r²SCAN on r²SCAN+rVV10 geometries gives a surface Mg atom (bonded to 5 O, and to N of the adsorbate; 0.2 Å above the adsorbate-free surface's top heavy atom; one of 3 alike) beside intact adsorbed ZrCp(NMe2)3 on bare MgO(100) (coverage 0.71 per nm²) (remark: a bond of the surface opens) an atoms-in-molecules (AIM) charge on Mg in the ground state of 1.68 e, a Bader charge of Mg with the core hole (hole charge included) of 2.25 e and a max–min spread in initial-state Mg 2p3/2 chemical shifts among like atoms of 0.14 eV.